DFT results

Crystal & Space group & System & Functional & Remark & Result \\
\hline
BaPt₂Ga₂ & - & (100)-cut slab, about 9 Å thick, with Sn for the outermost Ga & MS-B86bl & - & average DOS within approximately ±0.2 eV of the Fermi level 0.569 states/eV per atom \\
monoclinic In₆GaAs₆Sb & Cm & Te_As (site 2 of 6), 1 in 18 & DFT-LDA & doubtful: it includes the strain energy of another functional's geometry & energy of substitution 0.12 eV \\